Relaxed structures from a DFT study of Al(N(CH3)2)2(iPr-amd) adsorbed on Al-terminated Ni2Al3(10-11)

They can include metastable forms and reference structures, such as a clean host or a free molecule. Learned potentials proposed many of the starting structures, and made any amorphous part.

A slab (Al97C12H29N4Ni48), relaxed in rev-vdW-DF2 with the first 80 atoms held:
190
Lattice="14.4624 0 0 -5.5086 13.3723 0 0 0 30" pbc="T T F"
Al 3.022 0.398 6
Al 11.372 2.069 6
Al 5.26 3.741 6
Al -0.852 5.412 6
Al 7.498 7.084 6
Al 1.386 8.755 6
Al 9.737 10.427 6
Al 3.625 12.099 6
Al 5.679 1.039 6.107
Al 8.526 1.554 6.054
Al -0.432 2.711 6.107
Al 2.414 3.226 6.054
Al 7.918 4.382 6.107
Al 10.764 4.897 6.054
Al 1.806 6.054 6.107
Al 4.652 6.569 6.054
Al 10.156 7.725 6.107
Al -1.46 8.24 6.054
Al 4.044 9.397 6.107
Al 6.891 9.912 6.054
Al -2.068 11.068 6.107
Al 0.779 11.583 6.054
Al 6.283 12.74 6.107
Al -5.333 13.255 6.054
Ni 1.365 1.507 7.418
Ni 9.716 3.178 7.418
Ni 3.604 4.85 7.418
Ni -2.508 6.521 7.418
Ni 5.842 8.193 7.418
Ni -0.27 9.864 7.418
Ni 8.081 11.536 7.418
Ni 1.969 13.207 7.418
Ni 10.133 0.478 7.528
Ni 4.022 2.149 7.528
Ni 12.372 3.821 7.528
Ni 6.26 5.492 7.528
Ni 0.148 7.164 7.528
Ni 8.498 8.835 7.528
Ni 2.386 10.507 7.528
Ni -3.725 12.178 7.528
Al 5.819 0.945 8.839
Al -0.292 2.617 8.839
Al 8.058 4.288 8.839
Al 1.946 5.96 8.839
Al 10.296 7.631 8.839
Al 4.184 9.303 8.839
Al -1.928 10.974 8.839
Al 6.423 12.646 8.839
Al 2.973 0.43 8.892
Al 8.477 1.587 8.946
Al 11.324 2.102 8.892
Al 2.365 3.258 8.946
Al 5.212 3.773 8.892
Al 10.716 4.929 8.946
Al -0.9 5.445 8.892
Al 4.604 6.601 8.946
Al 7.45 7.116 8.892
Al -1.508 8.273 8.946
Al 1.338 8.788 8.892
Al 6.843 9.944 8.946
Al 9.689 10.459 8.892
Al 0.73 11.616 8.946
Al 3.577 12.131 8.892
Al -5.381 13.287 8.946
Ni 10.275 0.383 10.257
Ni 4.163 2.054 10.257
Ni 12.514 3.726 10.257
Ni 6.402 5.397 10.257
Ni 0.29 7.069 10.257
Ni 8.64 8.74 10.257
Ni 2.529 10.412 10.257
Ni -3.583 12.083 10.257
Ni 12.932 1.025 10.366
Ni 6.82 2.696 10.366
Ni 0.708 4.368 10.366
Ni 9.058 6.04 10.366
Ni 2.946 7.711 10.366
Ni -3.166 9.383 10.366
Ni 5.185 11.054 10.366
Ni -0.927 12.726 10.366
Al 8.607 1.511 11.626
Al 2.497 3.18 11.637
Al 10.835 4.84 11.627
Al -1.377 8.188 11.649
Al 6.963 9.849 11.634
Al 0.86 11.526 11.649
Al -5.248 13.198 11.647
Al 5.807 0.962 11.706
Al -0.321 2.635 11.72
Al 1.941 5.966 11.697
Al 4.759 6.501 11.698
Al 10.276 7.638 11.707
Al 4.179 9.304 11.696
Al -1.961 10.997 11.726
Al 6.396 12.665 11.719
Al 2.941 0.459 11.782
Al 11.294 2.122 11.771
Al 5.168 3.784 11.794
Al 8 4.328 11.763
Al -0.937 5.471 11.78
Al 7.429 7.149 11.811
Al 1.302 8.812 11.776
Al 9.649 10.478 11.781
Al 3.54 12.155 11.78
Ni 13.114 0.905 13.194
Ni 7.027 2.595 13.22
Ni 9.656 3.22 13.248
Ni 0.884 4.244 13.19
Ni 9.227 5.891 13.219
Ni 3.108 7.603 13.2
Ni -2.996 9.265 13.207
Ni 5.369 10.939 13.192
Ni -0.752 12.615 13.204
Ni 1.289 1.57 13.281
Ni 3.539 4.944 13.289
Ni -2.594 6.589 13.272
Ni 5.735 8.214 13.287
Ni -0.357 9.924 13.275
Ni 7.994 11.585 13.281
Ni 1.875 13.261 13.27
Al 5.578 1.145 14.434
Al 8.836 1.34 14.363
Al 2.747 3.048 14.395
Al 11.075 4.698 14.366
Al 1.708 6.103 14.423
Al 10.019 7.782 14.437
Al -1.202 8.065 14.44
Al 3.965 9.467 14.42
Al 7.191 9.668 14.384
Al 1.037 11.415 14.441
Al -5.084 13.09 14.436
Al 3.028 0.376 14.5
Al 11.408 2.05 14.484
Al -0.489 2.757 14.488
Al 5.344 3.829 14.494
Al -0.834 5.404 14.497
Al 7.452 6.976 14.539
Al 1.393 8.754 14.486
Al 9.764 10.436 14.497
Al -2.12 11.107 14.496
Al 3.639 12.082 14.498
Al 6.216 12.779 14.485
Al 8.014 4.323 14.668
Al 4.75 6.507 14.694
N 8.168 4.257 16.636
N 4.734 6.582 16.667
H 7.333 2.32 16.774
H 9.429 5.957 16.765
H 5.92 8.335 16.828
H 9.121 2.377 16.947
H 10.283 4.384 16.883
H 3.267 5.065 16.933
Al 6.349 5.293 16.86
H 4.153 8.62 16.949
H 2.646 6.741 17.079
C 8.17 2.896 17.189
C 9.359 4.936 17.165
C 4.978 7.925 17.218
H 4.124 2.918 17.283
C 3.504 6.075 17.299
H 5.859 1.27 17.573
H 8.838 7.397 18.03
N 5.563 4.047 18.179
C 4.613 2.933 18.276
H 8.07 2.909 18.29
H 9.334 4.982 18.268
H 5.034 7.884 18.318
C 5.248 1.544 18.444
H 3.626 6.035 18.396
H 7.499 8.492 18.414
H 4.452 0.788 18.528
N 6.76 5.818 18.763
C 8.231 7.796 18.849
H 2.68 2.43 19.105
C 6.151 4.699 19.189
H 5.878 1.474 19.342
C 3.502 3.13 19.319
H 3.092 4.148 19.291
H 8.89 8.375 19.512
C 7.526 6.699 19.649
H 8.31 6.103 20.165
H 3.846 2.923 20.342
H 5.905 8.02 20.259
H 6.152 3.111 20.64
C 6.197 4.205 20.611
C 6.659 7.37 20.728
H 7.121 4.534 21.104
H 5.348 4.591 21.193
H 6.136 6.651 21.369
H 7.29 7.998 21.374

A slab (Al97C12H29N4Ni48), relaxed in rev-vdW-DF2 with the first 80 atoms held:
190
Lattice="14.4624 0 0 -5.5086 13.3723 0 0 0 30" pbc="T T F"
Al 3.022 0.398 6
Al 11.372 2.069 6
Al 5.26 3.741 6
Al -0.852 5.412 6
Al 7.498 7.084 6
Al 1.386 8.755 6
Al 9.737 10.427 6
Al 3.625 12.099 6
Al 5.679 1.039 6.107
Al 8.526 1.554 6.054
Al -0.432 2.711 6.107
Al 2.414 3.226 6.054
Al 7.918 4.382 6.107
Al 10.764 4.897 6.054
Al 1.806 6.054 6.107
Al 4.652 6.569 6.054
Al 10.156 7.725 6.107
Al -1.46 8.24 6.054
Al 4.044 9.397 6.107
Al 6.891 9.912 6.054
Al -2.068 11.068 6.107
Al 0.779 11.583 6.054
Al 6.283 12.74 6.107
Al -5.333 13.255 6.054
Ni 1.365 1.507 7.418
Ni 9.716 3.178 7.418
Ni 3.604 4.85 7.418
Ni -2.508 6.521 7.418
Ni 5.842 8.193 7.418
Ni -0.27 9.864 7.418
Ni 8.081 11.536 7.418
Ni 1.969 13.207 7.418
Ni 10.133 0.478 7.528
Ni 4.022 2.149 7.528
Ni 12.372 3.821 7.528
Ni 6.26 5.492 7.528
Ni 0.148 7.164 7.528
Ni 8.498 8.835 7.528
Ni 2.386 10.507 7.528
Ni -3.725 12.178 7.528
Al 5.819 0.945 8.839
Al -0.292 2.617 8.839
Al 8.058 4.288 8.839
Al 1.946 5.96 8.839
Al 10.296 7.631 8.839
Al 4.184 9.303 8.839
Al -1.928 10.974 8.839
Al 6.423 12.646 8.839
Al 2.973 0.43 8.892
Al 8.477 1.587 8.946
Al 11.324 2.102 8.892
Al 2.365 3.258 8.946
Al 5.212 3.773 8.892
Al 10.716 4.929 8.946
Al -0.9 5.445 8.892
Al 4.604 6.601 8.946
Al 7.45 7.116 8.892
Al -1.508 8.273 8.946
Al 1.338 8.788 8.892
Al 6.843 9.944 8.946
Al 9.689 10.459 8.892
Al 0.73 11.616 8.946
Al 3.577 12.131 8.892
Al -5.381 13.287 8.946
Ni 10.275 0.383 10.257
Ni 4.163 2.054 10.257
Ni 12.514 3.726 10.257
Ni 6.402 5.397 10.257
Ni 0.29 7.069 10.257
Ni 8.64 8.74 10.257
Ni 2.529 10.412 10.257
Ni -3.583 12.083 10.257
Ni 12.932 1.025 10.366
Ni 6.82 2.696 10.366
Ni 0.708 4.368 10.366
Ni 9.058 6.04 10.366
Ni 2.946 7.711 10.366
Ni -3.166 9.383 10.366
Ni 5.185 11.054 10.366
Ni -0.927 12.726 10.366
Al 8.597 1.49 11.636
Al 2.495 3.17 11.648
Al 10.849 4.845 11.645
Al 4.736 6.521 11.641
Al -1.388 8.19 11.636
Al 6.96 9.852 11.629
Al -5.244 13.201 11.647
Al 5.805 0.948 11.707
Al -0.322 2.639 11.721
Al 8.03 4.311 11.718
Al 1.927 5.981 11.716
Al 10.266 7.65 11.721
Al 1.27 8.808 11.725
Al -1.946 10.995 11.719
Al 0.883 11.526 11.7
Al 6.403 12.652 11.705
Al 2.943 0.453 11.781
Al 11.284 2.124 11.774
Al 5.173 3.796 11.778
Al -0.931 5.472 11.786
Al 7.416 7.139 11.78
Al 4.126 9.339 11.765
Al 9.652 10.482 11.778
Al 3.552 12.161 11.811
Ni 13.106 0.909 13.186
Ni 6.995 2.588 13.176
Ni 0.883 4.254 13.207
Ni 9.238 5.921 13.2
Ni 3.154 7.6 13.22
Ni -2.991 9.262 13.194
Ni 5.361 10.902 13.214
Ni -0.743 12.605 13.236
Ni 1.281 1.565 13.277
Ni 9.63 3.234 13.268
Ni 3.514 4.9 13.271
Ni -2.587 6.584 13.284
Ni 5.763 8.246 13.281
Ni -0.338 9.958 13.28
Ni 8.005 11.599 13.262
Ni 1.857 13.232 13.297
Al 5.611 1.11 14.444
Al 8.781 1.356 14.395
Al 2.682 3.047 14.438
Al 11.025 4.719 14.432
Al 4.93 6.372 14.406
Al -1.136 8.064 14.39
Al 1.458 8.825 14.354
Al 7.213 9.711 14.369
Al 6.196 12.777 14.438
Al -5.092 13.092 14.443
Al 3.027 0.379 14.49
Al 11.382 2.05 14.479
Al -0.502 2.749 14.488
Al 5.282 3.735 14.495
Al 7.865 4.409 14.491
Al -0.838 5.396 14.507
Al 1.715 6.142 14.452
Al 7.517 7.051 14.495
Al 10.083 7.781 14.481
Al 9.774 10.439 14.497
Al -2.132 11.101 14.474
Al 3.625 12.057 14.523
Al 4.074 9.398 14.681
Al 0.964 11.461 14.716
N 4.108 9.395 16.702
N 0.999 11.402 16.74
H 5.854 10.604 16.824
H 6.821 0.124 16.938
H 10.259 0.225 16.854
H 0.339 9.385 16.946
H 4.271 7.278 16.959
H 2.602 7.909 16.963
H 6.144 8.844 17.044
H -0.962 10.6 17.036
Al 2.949 11.011 17.026
H -0.379 12.968 17.2
C 3.632 8.124 17.287
C 5.45 9.676 17.262
C 0.088 10.391 17.318
C 0.681 12.705 17.371
H 8.425 1.526 17.855
C 10.134 0.175 17.952
H 9.998 2.337 18.026
H 12.158 0.92 18.096
N 3.824 12.339 18.139
H 6.53 12.525 18.249
C 9.407 1.465 18.348
H 3.667 8.16 18.385
H 5.399 9.806 18.359
H 0.153 10.393 18.415
C 11.555 0.103 18.524
H 0.863 12.67 18.461
N 2.758 10.655 19.067
C 3.498 11.74 19.296
H 9.245 1.554 19.433
H 1.756 8.933 19.505
H 11.588 0.205 19.618
C 2.233 9.741 20.087
H 4.138 8.684 20.349
H 0.366 10.858 20.37
C 3.964 12.226 20.642
H 4.069 13.316 20.651
H 4.952 11.795 20.865
C 3.31 9.073 20.959
C 1.128 10.344 20.971
H 3.279 11.932 21.441
H 2.872 8.229 21.512
H 0.63 9.546 21.541
H 3.733 9.767 21.698
H 1.522 11.068 21.698

A slab (Al97C12H29N4Ni48), relaxed in rev-vdW-DF2 with the first 80 atoms held:
190
Lattice="14.4624 0 0 -5.5086 13.3723 0 0 0 30" pbc="T T F"
Al 3.022 0.398 6
Al 11.372 2.069 6
Al 5.26 3.741 6
Al -0.852 5.412 6
Al 7.498 7.084 6
Al 1.386 8.755 6
Al 9.737 10.427 6
Al 3.625 12.099 6
Al 5.679 1.039 6.107
Al 8.526 1.554 6.054
Al -0.432 2.711 6.107
Al 2.414 3.226 6.054
Al 7.918 4.382 6.107
Al 10.764 4.897 6.054
Al 1.806 6.054 6.107
Al 4.652 6.569 6.054
Al 10.156 7.725 6.107
Al -1.46 8.24 6.054
Al 4.044 9.397 6.107
Al 6.891 9.912 6.054
Al -2.068 11.068 6.107
Al 0.779 11.583 6.054
Al 6.283 12.74 6.107
Al -5.333 13.255 6.054
Ni 1.365 1.507 7.418
Ni 9.716 3.178 7.418
Ni 3.604 4.85 7.418
Ni -2.508 6.521 7.418
Ni 5.842 8.193 7.418
Ni -0.27 9.864 7.418
Ni 8.081 11.536 7.418
Ni 1.969 13.207 7.418
Ni 10.133 0.478 7.528
Ni 4.022 2.149 7.528
Ni 12.372 3.821 7.528
Ni 6.26 5.492 7.528
Ni 0.148 7.164 7.528
Ni 8.498 8.835 7.528
Ni 2.386 10.507 7.528
Ni -3.725 12.178 7.528
Al 5.819 0.945 8.839
Al -0.292 2.617 8.839
Al 8.058 4.288 8.839
Al 1.946 5.96 8.839
Al 10.296 7.631 8.839
Al 4.184 9.303 8.839
Al -1.928 10.974 8.839
Al 6.423 12.646 8.839
Al 2.973 0.43 8.892
Al 8.477 1.587 8.946
Al 11.324 2.102 8.892
Al 2.365 3.258 8.946
Al 5.212 3.773 8.892
Al 10.716 4.929 8.946
Al -0.9 5.445 8.892
Al 4.604 6.601 8.946
Al 7.45 7.116 8.892
Al -1.508 8.273 8.946
Al 1.338 8.788 8.892
Al 6.843 9.944 8.946
Al 9.689 10.459 8.892
Al 0.73 11.616 8.946
Al 3.577 12.131 8.892
Al -5.381 13.287 8.946
Ni 10.275 0.383 10.257
Ni 4.163 2.054 10.257
Ni 12.514 3.726 10.257
Ni 6.402 5.397 10.257
Ni 0.29 7.069 10.257
Ni 8.64 8.74 10.257
Ni 2.529 10.412 10.257
Ni -3.583 12.083 10.257
Ni 12.932 1.025 10.366
Ni 6.82 2.696 10.366
Ni 0.708 4.368 10.366
Ni 9.058 6.04 10.366
Ni 2.946 7.711 10.366
Ni -3.166 9.383 10.366
Ni 5.185 11.054 10.366
Ni -0.927 12.726 10.366
Al 8.614 1.514 11.636
Al 2.482 3.169 11.647
Al 10.834 4.83 11.635
Al -1.373 8.197 11.637
Al 6.97 9.869 11.647
Al 0.851 11.52 11.637
Al -5.264 13.208 11.615
Al 5.788 0.964 11.714
Al 8.024 4.311 11.718
Al -0.946 5.487 11.738
Al 1.907 5.968 11.733
Al 4.734 6.514 11.651
Al 10.267 7.653 11.714
Al 4.163 9.334 11.732
Al -1.957 10.994 11.724
Al 3.52 12.156 11.739
Al 2.936 0.45 11.769
Al 11.298 2.119 11.811
Al -0.349 2.65 11.778
Al 5.169 3.796 11.773
Al 7.413 7.147 11.773
Al 1.309 8.808 11.79
Al 9.656 10.485 11.767
Al 6.37 12.685 11.778
Ni 13.136 0.887 13.235
Ni 6.991 2.581 13.185
Ni 9.629 3.235 13.224
Ni 9.231 5.923 13.187
Ni -2.598 6.577 13.244
Ni 3.115 7.598 13.2
Ni -2.976 9.251 13.197
Ni -0.733 12.6 13.199
Ni 1.883 13.268 13.245
Ni 1.304 1.564 13.261
Ni 0.88 4.203 13.288
Ni 3.527 4.914 13.271
Ni 5.753 8.239 13.272
Ni -0.346 9.916 13.286
Ni 5.403 10.957 13.287
Ni 8.007 11.569 13.259
Al -4.98 13.018 14.316
Al 8.783 1.404 14.423
Al 2.732 3.033 14.413
Al 11.009 4.708 14.42
Al -0.882 5.34 14.401
Al -1.174 8.027 14.415
Al 7.191 9.69 14.412
Al 1.091 11.397 14.413
Al 3.686 12.16 14.402
Al 3.078 0.388 14.474
Al 5.638 1.088 14.484
Al 11.373 2.059 14.532
Al 5.31 3.76 14.486
Al 7.909 4.388 14.497
Al 1.72 6.093 14.49
Al 4.882 6.414 14.456
Al 7.5 7.029 14.486
Al 10.096 7.743 14.485
Al 1.408 8.737 14.516
Al 3.97 9.466 14.487
Al 9.768 10.377 14.471
Al -2.128 11.108 14.482
Al -0.41 2.608 14.703
Al 6.396 12.748 14.705
N -0.431 2.393 16.733
H 9.79 3.225 16.726
N 6.602 12.842 16.729
H 8.658 12.261 16.842
H 0.928 0.744 16.869
H 1.685 2.338 17.047
H -1.454 4.239 17.041
H 4.502 13.034 17.049
Al 12.302 1.434 17.055
H 7.506 10.932 17.06
H 0.322 4.341 17.206
H 5.128 11.37 17.222
C 0.78 1.749 17.292
C 7.685 12 17.285
C -0.562 3.712 17.41
C 5.348 12.434 17.419
H 8.438 1.428 17.739
H 7.613 3.005 17.785
C 9.779 3.144 17.831
H 9.036 5.176 17.894
N 10.968 2.344 18.111
H 10.798 5.052 18.102
C 8.466 2.435 18.186
H 0.712 1.672 18.388
C 9.836 4.581 18.361
H 7.748 12.114 18.378
H -0.653 3.576 18.502
H 5.442 12.582 18.509
N 12.579 1.256 19.13
C 11.502 2.022 19.301
H 8.317 2.329 19.272
H 9.702 4.641 19.451
H 14.252 0.213 19.662
C 13.428 0.717 20.197
H 6.806 12.217 20.404
H 0.109 2.56 20.474
C 10.961 2.521 20.614
H 9.872 2.622 20.575
H 11.38 3.517 20.825
C 7.242 12.998 21.042
C -0.373 1.783 21.084
H 11.224 1.861 21.445
H 11.948 0.022 21.68
H 0.401 1.317 21.712
H 7.984 12.522 21.702
H 13.372 2.275 21.754

A slab (Al97C12H29N4Ni48), relaxed in rev-vdW-DF2 with the first 80 atoms held:
190
Lattice="14.4624 0 0 -5.5086 13.3723 0 0 0 30" pbc="T T F"
Al 3.022 0.398 6
Al 11.372 2.069 6
Al 5.26 3.741 6
Al -0.852 5.412 6
Al 7.498 7.084 6
Al 1.386 8.755 6
Al 9.737 10.427 6
Al 3.625 12.099 6
Al 5.679 1.039 6.107
Al 8.526 1.554 6.054
Al -0.432 2.711 6.107
Al 2.414 3.226 6.054
Al 7.918 4.382 6.107
Al 10.764 4.897 6.054
Al 1.806 6.054 6.107
Al 4.652 6.569 6.054
Al 10.156 7.725 6.107
Al -1.46 8.24 6.054
Al 4.044 9.397 6.107
Al 6.891 9.912 6.054
Al -2.068 11.068 6.107
Al 0.779 11.583 6.054
Al 6.283 12.74 6.107
Al -5.333 13.255 6.054
Ni 1.365 1.507 7.418
Ni 9.716 3.178 7.418
Ni 3.604 4.85 7.418
Ni -2.508 6.521 7.418
Ni 5.842 8.193 7.418
Ni -0.27 9.864 7.418
Ni 8.081 11.536 7.418
Ni 1.969 13.207 7.418
Ni 10.133 0.478 7.528
Ni 4.022 2.149 7.528
Ni 12.372 3.821 7.528
Ni 6.26 5.492 7.528
Ni 0.148 7.164 7.528
Ni 8.498 8.835 7.528
Ni 2.386 10.507 7.528
Ni -3.725 12.178 7.528
Al 5.819 0.945 8.839
Al -0.292 2.617 8.839
Al 8.058 4.288 8.839
Al 1.946 5.96 8.839
Al 10.296 7.631 8.839
Al 4.184 9.303 8.839
Al -1.928 10.974 8.839
Al 6.423 12.646 8.839
Al 2.973 0.43 8.892
Al 8.477 1.587 8.946
Al 11.324 2.102 8.892
Al 2.365 3.258 8.946
Al 5.212 3.773 8.892
Al 10.716 4.929 8.946
Al -0.9 5.445 8.892
Al 4.604 6.601 8.946
Al 7.45 7.116 8.892
Al -1.508 8.273 8.946
Al 1.338 8.788 8.892
Al 6.843 9.944 8.946
Al 9.689 10.459 8.892
Al 0.73 11.616 8.946
Al 3.577 12.131 8.892
Al -5.381 13.287 8.946
Ni 10.275 0.383 10.257
Ni 4.163 2.054 10.257
Ni 12.514 3.726 10.257
Ni 6.402 5.397 10.257
Ni 0.29 7.069 10.257
Ni 8.64 8.74 10.257
Ni 2.529 10.412 10.257
Ni -3.583 12.083 10.257
Ni 12.932 1.025 10.366
Ni 6.82 2.696 10.366
Ni 0.708 4.368 10.366
Ni 9.058 6.04 10.366
Ni 2.946 7.711 10.366
Ni -3.166 9.383 10.366
Ni 5.185 11.054 10.366
Ni -0.927 12.726 10.366
Al 8.607 1.511 11.625
Al 2.497 3.18 11.637
Al 10.835 4.839 11.629
Al -1.377 8.187 11.649
Al 6.963 9.849 11.635
Al 0.86 11.525 11.649
Al -5.249 13.198 11.647
Al 5.808 0.96 11.703
Al -0.322 2.635 11.72
Al 1.941 5.966 11.696
Al 4.758 6.501 11.698
Al 10.275 7.638 11.709
Al 4.177 9.305 11.699
Al -1.962 10.996 11.726
Al 6.396 12.664 11.719
Al 2.941 0.458 11.781
Al 11.294 2.122 11.772
Al 5.168 3.784 11.792
Al 8 4.328 11.764
Al -0.937 5.471 11.78
Al 7.428 7.15 11.806
Al 1.302 8.811 11.777
Al 9.649 10.478 11.781
Al 3.54 12.155 11.78
Ni 13.113 0.904 13.194
Ni 7.028 2.593 13.217
Ni 0.883 4.243 13.189
Ni 9.227 5.89 13.222
Ni 3.109 7.601 13.203
Ni -2.996 9.263 13.209
Ni 5.369 10.938 13.193
Ni -0.753 12.614 13.201
Ni 1.288 1.569 13.279
Ni 9.654 3.22 13.251
Ni 3.538 4.944 13.289
Ni -2.595 6.588 13.273
Ni 5.736 8.212 13.289
Ni -0.357 9.923 13.275
Ni 7.993 11.584 13.282
Ni 1.875 13.26 13.269
Al 5.576 1.143 14.428
Al 8.839 1.336 14.361
Al 2.744 3.046 14.392
Al 11.072 4.699 14.37
Al 1.706 6.104 14.422
Al 10.018 7.781 14.441
Al -1.199 8.062 14.439
Al 3.969 9.463 14.425
Al 7.192 9.666 14.385
Al 1.033 11.417 14.442
Al -5.086 13.09 14.437
Al 3.027 0.374 14.498
Al 11.409 2.052 14.485
Al -0.487 2.754 14.489
Al 5.34 3.824 14.487
Al -0.835 5.4 14.497
Al 7.451 6.972 14.528
Al 1.396 8.756 14.486
Al 9.764 10.436 14.498
Al -2.119 11.106 14.497
Al 3.636 12.078 14.498
Al 6.213 12.78 14.484
Al 8.007 4.319 14.671
Al 4.753 6.502 14.696
N 8.142 4.238 16.643
N 4.74 6.565 16.673
H 7.32 2.293 16.764
H 9.389 5.947 16.794
H 5.964 8.291 16.847
H 10.254 4.379 16.897
H 3.238 5.081 16.921
Al 6.313 5.236 16.872
H 9.106 2.363 16.952
H 4.204 8.615 16.955
H 2.658 6.769 17.092
H 4.102 2.845 17.169
C 8.149 2.873 17.188
C 9.326 4.921 17.183
C 5.01 7.901 17.229
C 3.499 6.079 17.302
H 5.842 1.206 17.515
N 5.497 3.964 18.141
C 4.548 2.847 18.183
H 8.798 7.294 18.177
H 8.04 2.879 18.289
H 9.297 4.954 18.287
H 5.056 7.857 18.329
H 4.385 0.696 18.376
C 5.18 1.457 18.355
H 3.621 6.02 18.398
H 7.456 8.391 18.546
N 6.688 5.712 18.802
H 2.584 2.324 18.92
C 8.168 7.678 18.985
H 2.976 4.043 19.14
C 3.391 3.027 19.178
C 6.059 4.587 19.183
H 5.76 1.368 19.286
C 7.429 6.567 19.734
H 8.81 8.234 19.684
H 3.69 2.812 20.213
H 8.191 5.953 20.261
H 5.784 7.868 20.32
H 5.999 2.967 20.597
C 6.053 4.061 20.594
C 6.531 7.219 20.799
H 6.961 4.371 21.128
H 5.186 4.441 21.153
H 5.999 6.489 21.421
H 7.143 7.845 21.466
